* Tl2In2IClBr2 (space group #99): DFT-PBE E_mix (ref. TlInClBr and TlInIBr, both P4mm) 4.580 meV/atom